DFT results

* Ag₃VSe₂S₂ (Cmm2, no. 35): r²SCAN+rVV10 shifted to the HSE06 gap calculated absorption edge offset above E_g 0.46 eV, absorption threshold for vertical transitions at α = 10 μm⁻¹ 2.31 eV, direct optical absorption coefficient α at λ = 589 nm 2.7 per μm, limiting efficiency of a 0.5-micrometre-thick solar cell based on the direct absorption spectrum 16.3 %
* Ca(OH)I (C2/m, no. 12): r²SCAN+rVV10 V_zz(I) -5.36 ×10²¹ V/m², iodine electric field gradient (EFG) asymmetry parameter 0.78, I quadrupolar coupling constant C_Q (absolute value) 89.1 MHz, I NQR frequency ν_NQR (highest line) 24.4 MHz
* La-Ir-Cu compound La₃Ir₂Cu₃ (Cmcm, no. 63): r2SCAN meta-GGA bare intraband plasma frequency ħω_p 1.97 eV, minimum Drude plasma frequency over polarization directions 1.79 eV, lowest bulk plasmon energy 11.73 eV, solar-weighted absorptance of an optically thick sample 45 %, luminous transmittance T_lum for a 10 nm thin film 22 %, width of the hyperbolic region 0.00 eV
* Ti₄GeC₃ MAX phase: r2SCAN meta-GGA optical reflectivity R at 450 nm 47 %, optical reflectivity R at 550 nm 51 %, optical reflectivity R at 633 nm 55 %, optical reflectivity R at 650 nm 54 %
* NH₄BeCl₃ (P1, no. 1): r²SCAN+rVV10 energy offset between the first and second valence bands 0.05 eV
* Rb₂Mg₂BiAs (rubidium magnesium bismuth arsenide) (P4mm, no. 99): r²SCAN+rVV10 Rb 4p orbital occupancy per atom 6.0, centre of gravity of the occupied Rb 4p states with respect to the top of the valence band -12.15 eV, Bi 6s orbital occupancy per atom 1.8, centre of gravity of the occupied Bi 6s states with respect to the top of the valence band -9.99 eV, Bi 6p orbital occupancy per atom 4.9, centre of gravity of the occupied Bi 6p states with respect to the top of the valence band -1.43 eV
* Ni₂ZnGe (nickel zinc germanide) (P4/mmm, no. 123): r2SCAN meta-GGA G 43.3 GPa, Young's modulus 120 GPa, negative ratio of transverse to axial strain 0.38, density ρ 8.95 g/cm^3, bulk modulus of elasticity 174 GPa, elastic anisotropy (universal index) 6.3
* RbPrSe4 (P4/nbm): HSE06 hybrid DFT (remark: 4f levels left out) calculated band gap 1.36 eV
* C₁₂H₆N₂O₂S₂ (P2₁/c, no. 14): r²SCAN+rVV10 calculated band gap 1.12 eV
* EuAl₂Si₂ (europium aluminum silicide) (P-3m1, no. 164): r2SCAN meta-GGA silicon electric field gradient (EFG) asymmetry parameter 0.00
* RbPbCuF₆ (rubidium lead copper fluoride) (Imma, no. 74): r²SCAN+U unsigned on-site spin magnetic moment (Cu, w/ SOC) 1.19 μ_B
* Mg₃ZnO₄ (magnesium zinc oxide) (P4/mmm, no. 123): HSE06 hybrid DFT calculated smallest valence-to-conduction band separation at the same k-point 5.38 eV, calculated band gap with SOC 4.53 eV
* LaTeF (P-6m2, no. 187): r2SCAN meta-GGA G 38.8 GPa, Young's modulus 99.0 GPa, negative ratio of transverse to axial strain 0.28, density ρ 6.48 g/cm^3, bulk modulus of elasticity 73.0 GPa, elastic anisotropy (universal index) 0.12
* Hf2Al3Ge3 (P-4m2): r2SCAN meta-GGA Hf 5d orbital occupancy per atom 3.4, centroid of the occupied Hf 5d PDOS (E_F = 0) -3.21 eV, Al 3p orbital occupancy per atom 2.0, centroid of the occupied Al 3p PDOS (E_F = 0) -4.87 eV, Ge 4s orbital occupancy per atom 1.3, centroid of the occupied Ge 4s PDOS (E_F = 0) -9.09 eV
* Ba₆Ag₃Ge₅ (barium silver germanide) (Cm, no. 8): r2SCAN meta-GGA Drude plasma energy ħΩ_p 1.50 eV, Fermi velocity v_F (rms) 3.15 ×10⁵ m/s, product of electrical resistivity ρ and carrier mean free path λ 75.1 ×10⁻¹⁶ Ω m², minimum unscreened plasma frequency 1.18 eV, plasma frequency along the direction where it is highest 1.88 eV, product of resistivity and electron mean free path along the most favourable axis 48.5 ×10⁻¹⁶ Ω m²
* Ba-Pd-Bi compound BaPd₃Bi (Imma, no. 74): r²SCAN+rVV10 Fermi-level density of states 0.50 per eV per atom